First-principles data

DD-PBE0 on HSE06 geometries run on monoclinic HfO₂ (P2₁/c, No. 14), S-Zr pair (SO–ZrHf), charge +1, spin 1/2, on the O site with 3 Hf at a mean 2.08 Å, about C1 symmetry, nucleus: Hf with 6 O at 2.05 to 2.25 Å and 1 S at 2.43 Å, 2.43 Å from the atom with the most spin (remark: this charge is never the stable one) finished: spin-up minus spin-down electron count in the atom's Voronoi cell = 0.012 electrons